[r2SCAN meta-GGA] PdIn (C2/m), substitutional Hg on the In site (HgIn) (next to 5 In and 6 Pd), on 1 of 15 sublattice sites: substitutional energy = 0.76 eV
[DFT (PBEsol)] BaAu3Si (P2_1/m), substitutional Sn on the Si site (SnSi), on 1 of 6 sublattice sites: substitutional energy = 0.33 eV